Calculated properties

Crystal & Space group & System & Method & Phonon-limited in-plane resistivity ρ_ab at 300 K [micro-ohm cm] & Phonon-limited resistivity along the c axis at 300 K [micro-ohm cm] & Dimensionless electron–phonon coupling λ_el-ph & 300 K electron mean free path [nm] \\
\hline
ScAg5Si & P4/mmm, tetragonal & keeping the ScPt5Si lattice & DFT-r2SCAN & 11.01 & 14.74 & 0.371 & 7.934 \\
HfWGe2Si2 & P4mm, tetragonal & - & DFT-r2SCAN & 16.93 & 32.42 & 0.444 & 9.786 \\
WNb3C4 & P-6m2 & - & DFT-r2SCAN & 54.84 & 63.07 & 1.335 & 1.719 \\
Sc3CuNi2 & P4/mmm & - & DFT-r2SCAN & 11.88 & 17.33 & 0.350 & 6.490 \\